Simulation summary

r²SCAN predicts that Ni$_2$YGeP (No. 107) has a bulk resistivity at room temperature of 17.0 μΩ·cm.

anisotropic Eliashberg theory in PBEsol gives protactinium germanide (PaGe) (No. 225) an anisotropic Eliashberg T$_c$ of 0.0 K.